Within r2SCAN+rVV10, a Zr atom (in C6H17N2OZr; bonded to 2 N and O, and to 2 O of the surface) of the adsorbed product of the step O-Zr(NEtMe)3* + H2O → O-Zr(NEtMe)2(OH)* + HNEtMe (earlier: Zr(NEtMe)4 binds at O-H and loses NEtMe as HNEtMe) on InGaZnO4 (amorphous, 6.9 surface OH per nm²) (coverage 0.86 × 10¹⁴ cm⁻²) (remark: one small patch, and a learned potential made the glass; the surface is metastable, as it has a lower form; the product may have lower forms) is found to have a shortest bond length Zr-N of 2.04 Å, a longest bond length Zr-N of 2.39 Å, a bond length Zr-O of 2.14 Å, a shortest bond length Zr-O (to the surface) of 1.95 Å, a longest bond length Zr-O (to the surface) of 2.03 Å and a height above the adsorbate-free surface's top heavy atom of -0.3 Å.

Within r2SCAN+rVV10, a Zr atom (bonded to 4 N, and to 2 Ir of the surface) of intact adsorbed Zr(NMe2)4 on bare Ir(111) slab (coverage 0.98 × 10¹⁴ cm⁻²) is found to have a shortest bond length Zr-N of 2.07 Å, a longest bond length Zr-N of 2.38 Å, a bond length Zr-Ir (to the surface) of 2.87 Å and a height above the adsorbate-free surface's top heavy atom of 2.5 Å.

A Zr atom (in a molecule with no bond to the surface; bonded to 4 N) of intact adsorbed Zr(NEtMe)4 on amorphous SiO2 with 4.1 OH per nm² (coverage 0.69 per nm²) was studied in r2SCAN+rVV10 (remark: one small patch, and a learned potential made the glass; the surface is metastable, as it has a lower form; at best metastable, as a reacted form is lower), where its shortest bond length Zr-N equals 2.02 Å, its longest bond length Zr-N equals 2.16 Å and its height above the adsorbate-free surface's top heavy atom equals 2.2 Å.